DFT results

| compound | space group | functional | calculated energy gap [eV] | lab value |
|---|---|---|---|---|
| Ca3SbBr2Cl | P4/mmm | PBEsol | 1.5 | - |
| In4 La1 Y1 | No. 216 | HSEsol | 0.0 | - |
| Ag1 As1 Se2 | No. 160 | LDA | 0.0 | Ag1 As1 Se2 (rocksalt (B1), Fm-3m): band gap 0.9 eV |
| K1 Sb1 Zn1 | No. 187 | r²SCAN | 0.9 | - |